Computed values

PBEsol run on MgCo2P2 (I4/mmm), point defect Ca(Mg), 1-in-5 replacement finished: substitution energy E_sub = -1.08 eV
PBEsol run on CaZn2Ga3 (P6/mmm), point defect In(Zn), 1-in-12 replacement finished: substitution energy E_sub = 0.70 eV